First-principles data

| compound | space group | system | method | result |
|---|---|---|---|---|
| In3Al2PAs4 | R3m | (11-20) surface, 8.4 Å film | SCAN | theoretical bandgap energy 1.42 eV |
| Sn5Ge (tin germanide) | P1 | In_Sn (site 8 of 10), substituted fraction x = 1/20 | PBEsol | substitution energy 0.30 eV |